Measurements on unstrained HfO2 (phase not stated) find a refractive index of 1.95 (infrared). With G0W0+BSE, we obtain for cotunnite HfO2 (-1% uniaxial deformation along [010]) a reflectivity at 589 nm of 16.03 % and an index of refraction at 589 nm of 2.336.

Calculations on Mg4GaSn5 (P4/mmm) (+2% uniaxial strain along [110]) with PBEsol yield a reflectivity at 589 nm of 75.94 %, an index of refraction at 589 nm of 2.513, an imaginary refractive index (589 nm) of 5.425, an index of refraction at 193 nm of 0.211 and an imaginary refractive index (193 nm) of 1.960.

In experiments on Si (Fd-3m), the refractive index is 3.42 (at 4000 nm). Calculations on simple hexagonal Si (starting from the Cmcm structure) with PBEsol+D3 (remark: doubtful: differences from other cells or methods may come from unequal k-meshes, smearings or other settings) yield a reflectivity at 589 nm of 69.99 %, an index of refraction at 589 nm of 4.979 and an imaginary refractive index (589 nm) of 5.532.

With r2SCAN, we obtain for MoSn2S2Se4 (P3m1) (at 6 GPa) a reflectivity at 589 nm of 30.41 %, an index of refraction at 589 nm of 3.295, an imaginary refractive index (589 nm) of 0.702, an index of refraction at 193 nm of 2.117 and an imaginary refractive index (193 nm) of 2.409.

With HSE06+BSE, we obtain for FrRbK2Cl4 (P2/m) (constrained to the CsRbK2Cl4 lattice) a reflectivity at 589 nm of 6.971 % and an index of refraction at 589 nm of 1.718.

With PBEsol, we obtain for Ti2PSb (P63/mmc) (+1% uniaxial strain along [11-20]) a reflectivity at 589 nm of 41.95 %, an index of refraction at 589 nm of 3.135, an imaginary refractive index (589 nm) of 2.122, an index of refraction at 193 nm of 1.642 and an imaginary refractive index (193 nm) of 2.451.

With r2SCAN, we obtain for Pd2AgCu2In (P-6m2) (constrained to the Ni2AgCu2In lattice) a reflectivity at 589 nm of 69.28 %, an index of refraction at 589 nm of 1.617, an imaginary refractive index (589 nm) of 3.769, an index of refraction at 193 nm of 1.490 and an imaginary refractive index (193 nm) of 1.492.

Calculations on KRuBi2O6 (R3) (-1.2% biaxial strain in the (0001) plane) with PBEsol yield a reflectivity at 589 nm of 19.91 %, an index of refraction at 589 nm of 2.186, an imaginary refractive index (589 nm) of 0.876, an index of refraction at 193 nm of 1.737 and an imaginary refractive index (193 nm) of 1.763.